Simulation summary

The reaction Al-O + HCl → Al-Cl + H-O of one molecule with one Al-O bond in amorphous phase of HfAl2O5 (after reaction, 1.8 Å bond chosen as representative, attacked AlO_5 site, leaving O bound to 2 Al and 1 Hf at 101° and 103° to the reacting bond) was studied in r2SCAN+rVV10 (remark: a learned potential made the glass; other bonds change too; the molecule falls apart with no barrier; the attacked bond doesn't fully break), where its distance from the attacked Al to the leaving O equals 2.02 Å, its distance from the attacked Al to the molecule's Cl equals 2.41 Å, its distance from the molecule's Cl to the transferred H equals 2.29 Å and its distance from the leaving O to the transferred H equals 0.98 Å.